r²SCAN+rVV10 gives h-BN (P63/mmc) (+2.4% shear strain between [11-20] and [0001]) an average distance from each atom to its closest neighbor of 1.444 Å, a minimum first-shell distance around B of 1.444 Å and a distance from boron to the furthest atom in its first coordination sphere of 1.444 Å.
HSE06+D3 predicts that hafnium diselenide (HfSe₂) (No. 166) (+3% biaxial strain in the (0001) plane, other dimensions held) has an average distance from each atom to its closest neighbor of 2.686 Å, a minimum first-shell distance around Se of 2.686 Å and a distance from selenium to the furthest atom in its first coordination sphere of 2.686 Å.
DFT (r2SCAN) gives AgCaH₆Rh (No. 216) (+1.5% uniaxial strain along [001], other dimensions held) an average distance from each atom to its closest neighbor of 1.837 Å, a minimum first-shell distance around Rh of 1.652 Å and a distance from rhodium to the furthest atom in its first coordination sphere of 1.654 Å.
DFT (r2SCAN) predicts that InRh₂Zn (No. 123) (on the lattice of Rh2ZnAl) has an average distance from each atom to its closest neighbor of 2.552 Å and an average of the 8 shortest interatomic distances from the In site of 2.638 Å.